Computed values

Compound & Symmetry & System & Method & Remark & Result \\
\hline
Pd8Al & I4/mmm & (001) surface, 5.8 Å film & r2SCAN meta-GGA & - & surface energy 1.8 J/m2 \\
Sc$_{2}$Mn$_{2}$CSi$_{2}$ & #139 & $\mathrm{C_{Si}}^{×}$ defect, 35-atom supercell & PBEsol+DMFT & doubtful: the result may owe much to the strain of another method's geometry & largest lasting moment of a d shell in the paramagnet 1.039 μB; largest instantaneous moment of a d shell 2.176 μB \\